First-principles data

With DFT-PBEsol, we obtain for an ordered alloy with B substituting for 1 of 6 Al atoms in AlN (space group #186) (wurtzite, charge-neutral Al$_5$BN$_6$ supercell, space group P31m, uniaxial tension along [0001], other stress components relaxed) a true axial stress σ$_t$ under 1% tensile strain of 3.52 GPa, a true axial stress σ$_t$ under 2.5% tensile strain of 8.94 GPa, a true axial stress σ$_t$ under 5% tensile strain of 17.9 GPa, a true axial stress σ$_t$ under 7.5% tensile strain of 26.1 GPa, a true axial stress σ$_t$ under 8.8% tensile strain of 28.9 GPa and a true axial stress σ$_t$ under 9.6% tensile strain of 30.6 GPa. Calculations on an ordered alloy with Ge substituting for 1 of 32 Si atoms in Si (space group #227) (neutral Si$_{31}$Ge supercell, space group I$\bar{4}$3m, uniaxial tension along [111], all other stress components relaxed) with DFT-r2SCAN yield a true axial stress σ$_t$ under 1% tensile strain of 1.90 GPa, a true axial stress σ$_t$ under 2.5% tensile strain of 4.66 GPa, a true axial stress σ$_t$ under 5% tensile strain of 8.98 GPa, a true axial stress σ$_t$ under 7.5% tensile strain of 12.8 GPa, a true axial stress σ$_t$ under 10% tensile strain of 16.1 GPa and a true axial stress σ$_t$ under 12.5% tensile strain of 18.7 GPa.